DFT results

Q: What does r2SCAN + SOC give for p-type conduction in PtPdS2 (space group Pmmm) (remark: The undoped crystal's own electrons and holes change the coefficient by 10 μV/K or more up to 10¹⁹ per cm³ at 300 K, up to 10²⁰ at 600 K and up to 10²⁰ at 900 K, and the second set's often at heavier doping and lower temperature too. Those values hang on the gap, and on giving electrons and holes the same relaxation time. r2SCAN usually makes a gap too narrow. HSE06 gives these bands a gap of 0.96 eV)?
A: The thermoelectric power at 600 K and a carrier density of 1e+18 cm⁻³ is 37 μV K⁻¹, the thermoelectric power at 600 K and a carrier density of 1e+19 cm⁻³ is 102 μV K⁻¹, the thermoelectric power at 600 K and a carrier density of 1e+20 cm⁻³ is 281 μV K⁻¹ and the thermoelectric power at 600 K and a carrier density of 1e+21 cm⁻³ is 153 μV K⁻¹.

Q: What does r2SCAN+rVV10 and r2SCAN give for CaSb2S4 (space group C2) (remark: signs depend on the cell's orientation)?
A: The e14 component of the piezoelectric stress tensor is -0.05 C m⁻², the e16 component of the piezoelectric stress tensor is 0.18 C m⁻², the e21 component of the piezoelectric stress tensor is -0.34 C m⁻², the e22 component of the piezoelectric stress tensor is 0.10 C m⁻², the e23 component of the piezoelectric stress tensor is -0.05 C m⁻² and the e25 component of the piezoelectric stress tensor is 0.00 C m⁻².